With DFT-PBEsol, we obtain for Lu4Sb2BiAs (R3m) (R3m atomic arrangement with 30% mixed pairs) an enthalpy of formation of -1.05 eV atom⁻¹.
Calculations on Ca2YSbO6 (Fm-3m) with BLYP (remark: doubtful: it includes the strain energy of another functional's geometry) yield an enthalpy of formation of -2.56 eV atom⁻¹.
Calculations on TiCo2CuAl2 (Amm2) with DFT (LDA) (remark: doubtful: it includes the strain energy of another functional's geometry) yield an enthalpy of formation of -0.50 eV atom⁻¹.
Calculations on InGa4P2As3 (Imm2) with DFT (LDA) (remark: doubtful: it includes the strain energy of another functional's geometry) yield an enthalpy of formation of -0.30 eV atom⁻¹.